DFT results

Formula	Symmetry	Case	Method	Remark	Result
a-Si3N4 slab terminated by NH2 (4.3 nm⁻²) and NH (4.3 nm⁻²)	-	reaction ZrCp(NMe2)3 → ZrC11H23N3* (in which the surface's N-Si bond parts; ZrCp(NMe2)3 = (cyclopentadienyl)tris(dimethylamido)zirconium), in-plane cell area 1.16 nm², pressure of the gas 10 Pa	transition-state theory on r2SCAN+rVV10	this method missed its lab check on sticking probabilities; its edge-sharing tetrahedra may be unusually reactive; one patch of a glass that a learned potential made; other bonds change too; the slab has a lower form; with estimated vibrations	log₁₀ of the net reaction rate per surface site (s⁻¹) at 150 °C, side reactions ignored -10.7; log₁₀ of the net reaction rate per surface site (s⁻¹) at 250 °C, side reactions ignored -9.5; log₁₀ of the net reaction rate per surface site (s⁻¹) at 350 °C, side reactions ignored -8.7; log₁₀ of the net reaction rate per surface site (s⁻¹) at 450 °C, side reactions ignored -8.0
an N dangling bond (backed by two Si) with S in place of the N near the interface of Si4O5N2 on Si(001)	-	3.7 Å into the amorphous Si4O5N2 from interface 2	DFT-r2SCAN	one site in one model; shallow levels aren't counted	stable defect charge state q from VBM to CBM of Si 0.00 e
corundum (aluminium oxide)	-	fluorine–vacancy defect pair (F_O–V_Al), charge 0, spin 1, about C1 symmetry, nucleus: Al with 6 O at 1.82 to 1.99 Å, 1.93 Å from the atom with the most spin	r2SCAN on HSE06 geometries	-	quadrupole coupling constant CQ(²⁷Al) 3.15 MHz; spin-up minus spin-down electron count in the atom's Voronoi cell -0.005 electrons
interstitial F at the metastable form of the coincidence interface of Al-terminated θ-CuAl2(001) with Ta-terminated WC-type TaN(0001)	-	one solute atom per 1.08 nm², matched at 3:15 surface cells, rotated by 15°, TaN strained by 0.1% and -3.7%	RPBE	not checked against measurements; an idealized interface, with no sites tried inside the TaN; the clean interface may be only metastable	lowest segregation energy relative to an interstitial site in bulk CuAl2 (negative = favored) -0.74 eV
wurtzite AlN with Si on 6.25% of the cation sites and compensating vacancies on 2.08% of the cation sites	-	(0001) film at +3% biaxial strain, one quasi-random Al44Si3N48 cell	DFT (LDA)	not checked against measurements	a-axis length 3.172 Å; c-axis lattice constant 4.838 Å
gaseous SnH2(AsH3)	-	name: (arsine)dihydridotin	ωB97M-V//ωB97X-D3(BJ)	-	Sn 5p contribution to the orbital occupied by the extra electron at the optimized anion geometry 83 %; H 1s contribution to the orbital occupied by the extra electron at the optimized anion geometry 8 %; √⟨r²⟩ of the excess-electron orbital at the anion's equilibrium structure 2.6 Å
a-InGaZnO4 (low density, 5.53 g/cc)	-	O atom (bonded to 1 In, 1 Ga and 1 Zn; 2.93 Å from the defect) at an O vacancy holding one H (charge +1; as H on metal; the missing O was bonded to 3 Ga and 1 Zn; nearest metals Ga at 2.1 Å, Zn at 2.2 Å, Ga at 2.4 Å, Ga at 2.5 Å and Ga at 3.1 Å)	HSE06 on r2SCAN geometries	such values missed their lab check; a learned potential made the glass; the structure isn't a minimum in HSE06	C_Q (e²qQ/h) of ¹⁷O 5.87 MHz
a free-standing (11-20) film of 10 cation layers cut from wurtzite (P63mc) GaN	-	at -2% biaxial strain, bare	r2SCAN+rVV10	not checked against measurements	cation layer 1–2 spacing (surface layer = 1, avg. of both sides) 1.387 Å; cation layer 2–3 spacing (surface layer = 1, avg. of both sides) 1.675 Å; cation layer 3–4 spacing (surface layer = 1, avg. of both sides) 1.596 Å; cation layer 4–5 spacing (surface layer = 1, avg. of both sides) 1.621 Å; cation layer 5–6 spacing (surface layer = 1, avg. of both sides) 1.609 Å
the gas-phase reaction BCl2(OMe) → BCl2 + OMe	-	-	a collision-limit estimate on PBE0-D3(BJ)	not checked against measurements	upper limit of log10 k∞ (k∞ in s⁻¹) at 200 °C -40.9; upper limit of log10 k∞ (k∞ in s⁻¹) at 300 °C -30.5; upper limit of log10 k∞ (k∞ in s⁻¹) at 400 °C -23.2
S/SiO2 (one atom on a pristine free-standing hexagonal bilayer)	-	-	r2SCAN+rVV10	r2SCAN+rVV10 missed the one such barrier measured	energy of the penetration transition state with respect to the isolated atom 0.42 eV
4H-carborundum	-	nitrogen–oxygen defect pair (N_C–O_i), 4H polytype, charge 0, spin 1/2, on the quasi-cubic site of C, about Cs symmetry, nucleus: C with 4 Si at 1.85 to 1.88 Å, 1.85 Å from the atom with the most spin, mean of 2 alike	DD-PBE0 on HSE06 geometries	this charge is never the stable one	¹³C isotropic hyperfine parameter a_iso 27.7 MHz; b(¹³C) (where A∥ = a + 2b) 2.53 MHz; spin-up minus spin-down electron count in the atom's Voronoi cell 0.039 electrons
3C-SiC (space group F-43m) with 1.56% of the C atoms replaced by As (7.6×10²⁰ cm⁻³)	-	periodically repeated neutral dopants, lattice constants fixed at the undoped r2SCAN values, no SOC	LAK on r2SCAN geometries	the same calculation in HSE06 missed its lab check	electron conductivity effective mass 0.348 m_e; bare free-carrier plasmon energy 1.73 eV
anatase TiO2(001) hydroxylated to 4.7 terminal OH per nm²	-	etch step *Ti + *OH + HF(g) + NH3(g) → *Ti-F + H2O(g) + NH3(g) (HF turning OH into H2O, with NH3 as the proton's relay), cell area 1.28 nm²	r2SCAN+rVV10	-	equilibrium length of the newly formed Ti-F bond in the optimized product structure 1.80 Å
initially clean amorphous HfO2 after adsorption of 15.1 HCl/nm²	-	cell area 1.20 nm²	r2SCAN+rVV10	a rebuilt layer, which a real surface needn't reach; from a provisional projection; one patch of a glass that a learned potential made	mean O–Hf back-bond ICOHP on the unmodified surface (bonds that stay intact, surface O later lifted and bonded to 1 added H) -3.33 eV; mean ICOHP per surviving O–Hf back bond on the modified surface (lifted surface O bonded to 1 of the added H atoms) -5.10 eV
wurtzite AlN with Si on 2.08% of the cation sites and C on 2.08% of the anion sites	-	stress-free, one quasi-random Al47SiCN47 cell	DFT-HSE06	the same calculation in r2SCAN+rVV10 missed its lab check	ε∞,⊥ 4.18; high-frequency dielectric constant parallel to the c axis 4.36
LiRhAl2	Fm-3m, no. 225	-	TASK	not checked against measurements	resistivity–mean free path product, constant-λ approximation 8.38 ×10⁻¹⁶ Ω m²
gaseous TiCl3(StBu)	-	name: (tert-butanethiolato)trichlorotitanium	binary-encounter-Bethe (BEB) theory on Hartree-Fock orbitals with an ωB97M-V threshold	not checked against measurements; Hartree-Fock's electronic state may differ from DFT's	σ_max (total electron-impact ionization) 25.1 Å²; electron impact energy at maximum σ_ion 74 eV
a-InGaZnO (In:Ga:Zn = 4:2:3)	-	Zn atom (bonded to 4 O; 3.62 Å from the defect) at an O vacancy (charge 0; the missing O was bonded to 3 In and 1 Zn; nearest metals In at 1.8 Å, Zn at 1.8 Å, In at 2.5 Å, In at 3.1 Å and Zn at 3.6 Å)	DFT-r2SCAN	such values missed their lab check; a learned potential made the glass	zinc-67 quadrupolar coupling C_Q -22.3 MHz; asymmetry parameter η of the electric field gradient tensor 0.42
amorphous In-Ga oxide (In:Ga = 1:2)	-	O atom (bonded to 2 In and 2 Ga; 3.66 Å from the defect) at an O vacancy (charge +2; the missing O was bonded to 1 In and 2 Ga; nearest metals Ga at 2.1 Å, In at 2.1 Å, Ga at 2.2 Å, Ga at 2.6 Å and Ga at 3.4 Å)	LAK on r2SCAN geometries	such values missed their lab check; a learned potential made the glass; includes a lasting rearrangement of the glass	C_Q (e²qQ/h) of ¹⁷O -1.26 MHz
gaseous InCl2(NH3)⁻	-	singlet, anion of: amminedichloroindium	ωB97X-D3(BJ)	-	zero point energy (ZPE) 1.052 eV; smallest harmonic wavenumber 78 1/cm; ω_max (harmonic) 3651 1/cm
gas-phase abstraction reaction of SiH2Cl2 with OH to give SiHCl2 and H2O	-	-	ωB97M-V on a saddle from the learned potential OrbMol-v2	not checked against measurements; DFT didn't confirm this saddle	saddle-point electronic energy relative to the reactant asymptote on the doublet potential energy surface -3.0 kJ mol⁻¹
substrate-free 1L 2H-MoSe2 with one Ag adatom	-	-	rev-vdW-DF2	-	most stable charge state for EF at midgap 0.00 e
dissociation of adsorbed C2H2 into 2 adsorbed CH on Rh(111) at a N precoverage of 4.0 nm⁻²	-	A = 1.01 nm²	r2SCAN+rVV10//rev-vdW-DF2	not checked against measurements; the slab's lower magnetic state isn't used	energy of reaction with all species adsorbed separately -0.20 eV
CH2CCHC* → CH2C* + CHC* on Si-terminated PtSi(011) (lattice parameters b < a < c)	-	-	optB88-vdW//rev-vdW-DF2	not checked against measurements; the surface itself rearranges	energy of reaction with all species adsorbed separately 0.80 eV